Computed values

AM05 run on sodium copper zirconium sulfide Na2Cu2ZrS4 (C2/m), (0 1 0) surface plane, 7.4 Å thick film finished: electron affinity = 3.23 eV
HSE run on lead manganese chloride PbMn2Cl6 (P-31m), (10-11) surface plane, 12.4 Å thick film finished: electron affinity = 3.32 eV
GGA-PBEsol run on rubidium lithium iodide Rb3Li2I5 (Immm), (0 1 0) surface plane, 9.1 Å thick film finished: electron affinity = 2.03 eV
GGA-PBEsol run on strontium niobium nitride Sr2NbN3 (C2/c), (0 0 1) surface plane, 18.7 Å thick film finished: electron affinity = 2.16 eV
r²SCAN run on Rb2CdSnTe4 (I-42m), (100) surface, 8.8 Å film finished: electron affinity = 3.90 eV
r²SCAN+rVV10 run on (0 1 0)-oriented Ca3SiO4Br2 surface (P-1), 14.6 Å thick film finished: electron affinity = 1.62 eV
HISS+SOC run on In5AsSb4 (I-4), (100) surface, 5.1 Å film finished: electron affinity = 4.22 eV
GGA-PBEsol run on rubidium vanadium chloride RbVCl6 (C2/m), (0 1 0) surface plane, 13.8 Å thick film finished: electron affinity = 6.31 eV